Calculated properties

Compound	System	Theory	Remark	Result
RuAl(001)/PbTiO3(001)/RuAl(001) capacitor (P4mm film, Ru-terminated electrodes) under short-circuit boundary conditions	thickness 16 cation planes, TiO2 at the lower interface and PbO at the upper, CsCl-type RuAl electrodes at the film's in-plane lattice constant, abrupt interfaces, one domain	PBEsol with a finer k-mesh on r²SCAN+rVV10 geometries	not checked against measurements; the electrode is strained by up to 8.0%; an energy is sensitive to spin	areal energy difference ΔE/A (polarised up minus polarised down) 0.41 J/m²
F⁻-mediated splitting of Al(OH)F(H2O)-NHAl(OH)2(H2O) (AlN model cluster) at its Al–N bond under aqueous conditions	3 additional explicit water molecules, 1 M etchant, pathway in which the metal first binds the incoming group	ωB97M-V/C-PCM//B3LYP-D4	this method missed its lab check; the metal has fewer neighbors than in many solids, so may react far more easily than its film; the metal may hold too few waters; ωB97M-V's barriers on metals are below measured ones; forms with a further bridge, which can be much lower, were left out	Gibbs free energy barrier at 25 °C (largest rise from the reactants or any preceding minimum) 36.1 kJ mol⁻¹; log10 of the reaction rate per bond in 1/s from the Eyring equation at 25 °C with 1 M etchant 6.5